Simulation summary

r²SCAN run on tantalum platinum sulfide (Ta2Pt3S8) in Pbam, orthorhombic, temp. 300 K finished: median speed of the phonons responsible for heat conduction along the easiest heat-flow direction = 2.1 km s⁻¹, median relaxation time of heat-carrying phonons along the highest-κ direction = 32 ps